DD-PBE0 on HSE06 geometries predicts that the Zr-Ga pair (Zr_{Al}–Ga_{Al}) in wurtzite AlN in P6_3mc (charge 0, spin 1/2, about Cs symmetry, nucleus: Al with 4 N at 1.85 to 1.90 Å, 3.25 Å from the atom with the most spin, mean of 2 alike) (remark: the isotropic part lacks core polarization) has an isotropic ²⁷Al hyperfine coupling a of 5.28 MHz and an axial ²⁷Al hyperfine coupling b (A∥ = a + 2b) of 0.70 MHz.
PBEsol on HSE06 geometries gives the vacancy-Mg pair (Vac_{O}–Mg_{Al}) in theta-Al2O3 (charge 0, spin 1/2, on the O site with 3 Al at a mean 1.83 Å and the Al site with 6 O at a mean 1.93 Å, about C1 symmetry, nucleus: Al with 5 O at 1.85 to 1.91 Å, 3.45 Å from the atom with the most spin) (remark: this charge is never the stable one; the isotropic part lacks core polarization) an isotropic ²⁷Al hyperfine coupling a of 55.4 MHz and an axial ²⁷Al hyperfine coupling b (A∥ = a + 2b) of 6.10 MHz.